First-principles data

Crystal; Symmetry; Theory; Remark; Excess enthalpy over a mechanical mixture of I4/mmm CaNbGe and I4/mmm CaNbSn [meV per atom]
Ca2Nb2SnGe; Cmcm; vdW-DF2; doubtful: it includes the strain energy of another functional's geometry; 17.38